compound  space group  case  functional  remark  result
4H-silicon carbide  P63mc  arsenic–vacancy defect pair (As_Si–v_C), 4H polytype, charge -1, on the C site with 4 Si at 1.89 Å and the Si site with 4 C at 1.89 to 1.90 Å, atom: Si with 3 C at 1.93 to 2.08 Å and 2 Si at 2.56 Å, 1.5 Å from the defect  r²SCAN ΔSCF  such values missed their lab check; the frozen core may make Si's shifts 10 to 20% too large  ΔE_B(Si 2p) relative to the same site in the perfect lattice -0.80 eV; Si 2p binding energy minus its site-averaged value in the defect-free lattice -0.79 eV; initial-state contribution to the Si 2p core-level shift relative to the same site in the perfect crystal -0.26 eV; screening contribution to the Si 2p binding-energy shift with respect to the corresponding site in the pristine crystal -0.54 eV
Hf(OtBu)4 adsorbed on TiN(111), with a full layer of O in the places of the next N, and H on one O in three  -  coverage 0.62 per nm², reacted: HfC16H38O4 (with H2 from the surface, on O)  vdW-DF2  not checked against measurements; an idealized termination; other products may be lower  adsorption energy with surface reaction, referenced to the gas-phase molecule (exothermic negative) -1.70 eV
amorphous mixed oxide of indium, gallium and zinc in the atomic proportions 2:2:1  -  In atom (bonded to 6 O; 3.87 Å from the defect) at interstitial H (charge -1; as H on metal; nearest metals In at 1.8 Å, In at 2.0 Å, Ga at 2.8 Å, In at 3.1 Å and Zn at 3.2 Å)  r²SCAN  not checked against measurements; a learned potential made the glass; usually not the lowest form at this charge; without the cell's charged background, about 0.2 eV higher per unit of positive charge; with the core hole its sign may differ  In 1s binding energy shift in the initial-state approximation, relative to the In mean in the pristine film 0.15 eV; initial-state chemical shift of the In 1s XPS binding energy from the same atom's defect-free value -0.08 eV
amorphous SiO2 film on amorphous InGaZnO4  -  O atom (bonded to 1 Ga at 1.97 Å, 2 Zn at 1.98 to 1.99 Å and 1 In at 2.07 Å; 1.0 Å into the amorphous InGaZnO4 from the interface) in a stack  r²SCAN ΔSCF on HSE06 geometries  atoms' shifts narrowly missed their lab check; one small model of the interface  O 1s chemical shift from the average binding energy in the bulk-like region of the amorphous InGaZnO4 0.04 eV
gas-phase dissociation Ir(acac)(C2H4) → Ir(acac) + C2H4  -  acac: acetylacetonato  r²SCAN-D4//ωB97X-D3(BJ)  not checked against measurements  bond dissociation energy at 0 K 2.60 eV
the reaction NbHCp2* → NbH(Cp)* + (Cp)* on Si-terminated NbSi2(10-12)  -  -  r²SCAN+rVV10//rev-vdW-DF2  the same calculation in rev-vdW-DF2 missed its lab check; the barrier may be far too high, as the path may not begin at the reactant's lowest pose; the saddle is mainly another motion than the bond's breaking  activation barrier relative to the adsorbed reactant 1.20 eV
Ba2SnO4 member of the Ruddlesden-Popper homologous series  -  stress-free I4/mmm structure, axes of the undistorted Ruddlesden-Popper cell, a ≤ b  DFT-LDA  this method missed its lab check  lattice parameter along the a axis 4.108 Å; b 4.108 Å; c 13.064 Å; cell volume per formula unit 110.23 Å³
second transition state in the aqueous cleavage of the Ge-H bond of GeH2(SiH3)-H (a cluster model of SiGe) by OH⁻  -  3 further explicit waters, etchant at 1 mol/L, direct path with no adduct; at this point: H transfer  ωB97M-V/SMD//B3LYP-D4  -  IAO charge on the central Ge atom 0.64 e; IAO-derived partial atomic charge on the H being displaced -0.46 e
Ag_4 cluster adsorbed on the α-cristobalite SiO2(101) surface at a coverage of 4.9 single silanols/nm²  -  unreacted with the surface  GGA-PBEsol  the same calculation in r2SCAN+rVV10 missed its lab check; may include a change of the surface itself  energy of the heaped or upright form less the flat-lying form -0.02 eV
SiI4 adsorbed on Si-terminated Mo5Si3(110)  -  -  rev-vdW-DF2  this method missed its lab check  adsorption energy, with more negative values meaning stronger binding -2.72 eV; formation energy relative to HI(g), SiH4(g) and H2(g) -5.38 eV
Si-rich hydrogenated amorphous silicon nitride (a-SiN:H, 13 at.% H, Si52N56H16 supercell)  -  reaction Si-N + HF → Si-F + H-N of one molecule with one Si-N bond, one site selected as typical, initial bond length 1.71 Å, attacked Si linked to 1 H and 3 N, leaving-group N to 3 Si at 115° and 118° to the bond being broken  r²SCAN+rVV10  the glass is a bond-switching model; the attacked bond doesn't fully break  calculated E_LUMO − E_HOMO at Γ for the TS cell 2.63 eV; calculated Γ-point electronic gap of the cell in the reaction's final state 2.62 eV
polar orthorhombic (Pca21) HfO2 with uncompensated vacancies on 1.56% of the O sites  -  stress-free, Hf32O63 cell, lowest unconstrained path found for polarization reversal in 32 formula units  HSE06 on r²SCAN+rVV10 geometries  -  calculated bandgap (at the transition state) 2.70 eV
bare W(110)  -  reaction Hf(NMe2)4 → C8H23HfN4* + H* (by C-H scission; Hf(NMe2)4 = tetrakis(dimethylamido)hafnium) at a full inhibitor layer of methoxytrimethylsilane (bound by SiMe3(OMe) → SiC4H11O* + ½ H2; 2.7 per nm²), less one molecule per cell,, 1.48 nm² cell, gas at 10 Pa  transition-state theory on rev-vdW-DF2//r²SCAN+rVV10  not checked against measurements; its electronic state is in doubt; with estimated vibrations  activation energy for reaction out of the adsorbed state from the Arrhenius equation at 250 °C 0.55 eV; log10 of the first-order rate constant for reaction of the adsorbed species, in s⁻¹, at 250 °C 3.3
isolated slab with 8 metal-atom layers built from bulk P42/nmc ZrO2 in the (100) orientation  -  indices referred to a 3.6 × 3.6 × 5.2 Å cell, 1 × (2 N substituting for 3 O) per 37 Å² surface cell on each side  one-shot HSE06 on r²SCAN+rVV10 orbitals and geometries  not checked against measurements; it may have no barrier to the lower form; only metastable  E_surf (mean of both faces, relative to the crystal and free NH3 and H2O at 0 K) 3.12 J m-2; energy with respect to the bulk monoclinic (P21/c) phase and isolated NH3 and H2O molecules at 0 K 1007.1 meV per cation
monoclinic HfO2  P21/c  interstitial B, net spin 0 μB at charge +3 and 1 μB at charge +2, in a metastable form at charge +2  DD-r²SCAN  one charge is never the lowest (negative U); such values missed their lab check  ΔE_rel at q = +3, initial geometry q = +2 1.22 eV; Huang–Rhys S of the final charge state +3 after a vertical transition at the geometry of charge state +2 36; energy of the effective phonon mode at charge +3, 1D configuration coordinate for the +3/+2 transition 29 meV; energy of the effective phonon mode at charge +2, 1D configuration coordinate for the +3/+2 transition 27 meV
amorphous gallium-zinc oxide (5:1 Ga:Zn)  -  O atom (bonded to 3 Ga at 1.91 to 1.99 Å), quenched structure 2, no defects  r²SCAN with semicore states  such values missed their lab check; a learned potential made the glass  nuclear quadrupole coupling constant C_Q of ¹⁷O 4.99 MHz